formula; space group; system; measured; theory; remark; result
Nb₅P₄(1 1 0); #87; -; -; r²SCAN; -; electron work function 4.1 eV
CaLi₄O(0 0 1); #129; -; -; r²SCAN; on the CaO side of (001), with the saddle 0.11 eV below the gas; Ea(NH₃(g) dissociative adsorption, r2SCAN) 0.00 eV
Ca2Al2SiO7; P21; -; Ca2Al2SiO7 (P-421m): formation enthalpy = -3987.4 kJ/mol, or -3.4438 eV/atom (298 K); r²SCAN; -; E_form -3.3 eV atom⁻¹
CaHfMnO₄; #26; ion: Ca, by: vacancy, directions: 1; -; a search for hops corrected in HSE06 (with a learned potential, which alone relaxed some or all structures); -; activation energy for calcium migration by the vacancy mechanism along the most favourable path, calculated with HSE06 0.59 eV
CoPt2B2; R-3m; -; -; r²SCAN; -; atomic volume 11 Å^3/atom
Sr19In2Sn19O40; C2; -; -; HSE06+D3; -; calculated bandgap energy 0.4 eV
C₂ScV₂(20-25); #166; -; -; r²SCAN; -; γ_surf 2.2 J/m2
FeNi₂O₄; #227; -; -; r²SCAN; -; total magnetic moment per atom 0.3 Bohr magnetons per atom